Cs3Cr2O8H in C2/c was studied in r2SCAN, where its Eg (r2SCAN, no SOC) equals 3.29 eV. Within r2SCAN, Li2Mg2US6 in C2/m is found to have an Eg (r2SCAN, no SOC) of 0.99 eV.